Simulation summary

CoFe [P-6m2], (11-20) surface, 7.5 Å film / GGA-PBEsol (remark: not the ground state) / net magnetic moment 2.32 μB per atom
WMoCuAl5 [Cmmm, #65], neutral N at an interstitial site (N_i), +1.5% biaxial epitaxial strain on (110) (ordered-phase indexing), 32-atom simulation cell, elemental phases as reference / GGA-PBE / formation energy 0.56 eV
VAl [P4/mmm], (110) surface, 11.3 Å film / GGA-PBE / mean distance to the nearest neighbour 2.631 Å / distance between the film's outermost nuclei 9.545 Å / shortest distance between two atoms 2.560 Å
Zr2Ta5C7 [P-1, #2], neutral C vacancy (VC) (site 3 of 4), supercell size: 28 atoms / GGA-PBEsol / density of states within about 0.4 eV of the Fermi level 0.291 states/eV per atom